{"formula": "amorphous InGaZnO4 of low density (5.53 g/cm³)", "case": "Zn atom (bonded to 4 O; 3.58 Å from the defect) (the lower in coupling of 2 such) at interstitial H (charge +1; as a hydroxyl; nearest metals Ga at 2.3 Å, Zn at 2.6 Å, Zn at 2.9 Å, Zn at 3.6 Å and Zn at 3.6 Å)", "xc": "DFT (r2SCAN)", "remark": "such values missed their lab check; a learned potential made the glass; includes a lasting rearrangement of the glass", "nuclear quadrupole coupling constant C_Q of ⁶⁷Zn [MHz]": -17.3, "EFG tensor asymmetry": 0.41}